A Dy substitutional on Hf in CdI2-type HfS2 (in the growth that favours it most) was studied in r2SCAN+rVV10 with HSE06 band edges, where its formation energy (charge +1, Fermi level at VBM) equals 2.38 eV, its formation energy (charge 0, Fermi level at VBM) equals 1.69 eV and its formation energy (charge -1, Fermi level at VBM) equals 1.72 eV.

Within r2SCAN+rVV10 with HSE06 band edges, a Zr vacancy in ZrAc2Cs2Se6 (C2/m, monoclinic) (in the growth that favours it most) (remark: further charges may be stable) is found to have a formation energy (charge +4, Fermi level at VBM) of 2.41 eV, a formation energy (charge +3, Fermi level at VBM) of 2.46 eV, a formation energy (charge +2, Fermi level at VBM) of 1.93 eV, a formation energy (charge +1, Fermi level at VBM) of 2.83 eV, a formation energy (charge 0, Fermi level at VBM) of 3.71 eV and a formation energy (charge -1, Fermi level at VBM) of 5.42 eV.

Within HSE06, N in an interstitial position in cubic diamond (C) is found to have a 0–0 transition energy for hole capture starting from charge state -1 of 4.00 eV, a reorganization energy for hole capture by the q = -1 defect of 0.07 eV, a PL peak position for radiative hole capture by the -1 charge state of 3.94 eV and a PL FWHM (300 K, hole capture, initial charge -1) of 0.14 eV.

Within r2SCAN+rVV10, the C18H20Cu2I2N2O4S2 (1-11) surface (P-1, triclinic) (outermost layer half a plane of H2I2, subsurface H) is found to have a change in distance of the outermost H atoms from the slab midplane on relaxation of 0.07 angstrom and a change in distance of the outermost I atoms from the slab midplane on relaxation of -0.13 angstrom.

the ZnCoSr2N (100) surface (P4/mmm, tetragonal) (outermost layer SrZn, subsurface SrCoN) was studied in r²SCAN, where its vacuum work function equals 3.22 eV.

Within r2SCAN with HSE06 band edges, Ce on Ta's site in CsTaB2O6 (Pmn21) is found to have a number of unpaired electrons per defect of charge +1 of 0.00, a number of unpaired electrons per defect of charge 0 of 1, a number of unpaired electrons per defect of charge -1 of 0.00 and a number of unpaired electrons per defect of charge -2 of 1.

Within r²SCAN, the IrAgSbO6 (0001) surface (P-31c, trigonal) (outermost layer half a plane of Ag, subsurface 3 O) is found to have a vacuum work function of 6.11 eV.

H in an interstitial position in Sn2InBi3Se8 (C2/m, monoclinic) (in the growth that favours it most) was studied in r2SCAN+rVV10 with HSE06 band edges, where its formation energy (charge +1, Fermi level at VBM) equals 0.76 eV, its formation energy (charge 0, Fermi level at VBM) equals 1.41 eV and its formation energy (charge -1, Fermi level at VBM) equals 2.46 eV.

Within HSE06, the (110) surface of Sb2O5 (C2/c) (ending in O over SbO, from the bulk band edges) is found to have an ionization potential of 8.15 eV.

Interstitial S in olivine-type Mg2SiS4 (Pnma) (in the growth that favours it most) was studied in r2SCAN with HSE06 band edges, where its formation energy (E_F = E_g/2) equals 1.60 eV.

Within r2SCAN+rVV10 with HSE06 band edges, a Se vacancy in ordered Bi2Se0.5S2.5 (C2/m, monoclinic) (in the growth that favours it most) (remark: further charges may be stable) is found to have a formation energy (charge +2, Fermi level at VBM) of -0.13 eV, a formation energy (charge +1, Fermi level at VBM) of 0.59 eV and a formation energy (charge 0, Fermi level at VBM) of 0.65 eV.

Within r2SCAN+rVV10 with HSE06 band edges, Be vacancy in Cu2BeSiTe4 (I-42m) (in the growth that favours it most) is found to have a formation energy (E_F = E_g/2) of 0.17 eV.

the RhGdSi (100) surface (Pnma, orthorhombic) (outermost layer half a plane of Gd, subsurface half a plane of Gd and Rh) was studied in r²SCAN, where its vacuum work function equals 2.39 eV.

Within HSE06, a random alloy of Ba0.2Ca1.8CuO3 (Immm) is found to have a theoretical bandgap energy of 3.18 eV.

Within r2SCAN with HSE06 band edges, a N substitutional on O in CaSiB2O6 (R-3, rhombohedral) (in the growth that favours it most) is found to have a formation energy (E_F = E_g/2) of 2.30 eV.

Within r²SCAN, a neutral Sr vacancy in Al3AcSrO7 (Cmm2, orthorhombic) (Sr-rich) is found to have an energy of formation of 10.93 eV.